DFT results

| Crystal | Space group | Case | Theory | Remark | Highest spin magnetic moment among all atomic sites [μ_B] |
|---|---|---|---|---|---|
| NaNiO2 (sodium nickel oxide) | P2_1/c | (110) slab, t_film = 11.7 Å | HSE | - | 1.587 |
| KNaEuNbO5 | P4/nmm | (100) surface, 5.6 Å film | HSEsol | - | 5.953 |
| CrK2OF5 | C2/c | - | r2SCAN+rVV10 | - | 0.940 |
| mazorite (Ba3P2O8) | - | substitutional Sc impurity at the Ba site (6-fold site), Sc doping level: 16.7% | r²SCAN | doubtful: the cells may differ in a second way, such as a distortion that only some of them made, so their differences needn't come from the stated change | 0.662 |